Simulation summary

| Formula | Symmetry | System | measured | Theory | Remark | Result |
|---|---|---|---|---|---|---|
| TiP-type MoC | - | - | MoC (phase not stated): formation enthalpy = -8.368 kJ/mol, or -0.04336 eV/atom (298 K) | LAK | doubtful: it includes the strain energy of another functional's geometry | formation energy 0.01 eV/atom |
| Sb₂Te₃ | - | 2D sheet | - | HSE06@PBE | - | calculated band gap 1.14 eV |
| CrN | P6̄m2, hexagonal | - | - | PBE | - | density of states within about 0.2 eV of the Fermi level 0.712 states/eV per atom; mean Fermi velocity 3.286 10⁵ m/s |
| In₃GaAs₄ | R3m, rhombohedral | - | - | PBEsol | - | volume 26.8 Å³/atom |
| Pb2SSe | P4/mmm | -1.2% biaxial strain in the (001) plane | - | SCAN | - | volume 27.2 Å³/atom |
| LuFe₆Ge₃Si₃ | P6̄m2, hexagonal | ISPIN = 1 | - | PBE | doubtful | density of states within about 0.4 eV of the Fermi level 1.254 states/eV per atom |
| TaNb₇C₄N₄ | C2, monoclinic | (001) in-plane biaxial strain of +2.4% | - | LDA | - | density of states within about 0.4 eV of the Fermi level 0.552 states/eV per atom |
| HfZrTi₂S₈ | Cmm2, orthorhombic | - | - | PBE | - | density 3.999 g/cm³; mean distance to the nearest neighbour 2.397 Å; lattice constant a 8.492 Å; lattice constant b 8.501 Å; lattice constant c 7.155 Å; mean distance from the S site to its 3 nearest neighbours 2.493 Å |